r²SCAN predicts that SnAu2Sc2Si (No. 6) has a mean Bader basin volume (Sc) of 11.5 Å³, a mean Bader basin volume (Au) of 27.7 Å³, a mean Bader basin volume (Sn) of 26.2 Å³ and a mean Bader basin volume (Si) of 21.2 Å³.